When MnCuP (P4<sub>2</sub>22, no. 93) is calculated with HSE06, the E<sub>f</sub> is -0.40 eV/atom. We ran r2SCAN on RbSc(CO<sub>3</sub>)<sub>2</sub> (R-3m, no. 166) (ISPIN = 1) and found that its G-modulus is 29 GPa and its Young modulus is 73 GPa. We ran PBEsol on La<sub>3</sub>Au<sub>3</sub>Sb<sub>4</sub> (I-43d, no. 220) and found that its E<sub>f</sub> is -0.99 eV/atom. When AgCuSe (Pnma, no. 62) is calculated with HSE06, the calculated bandgap is 0.69 eV.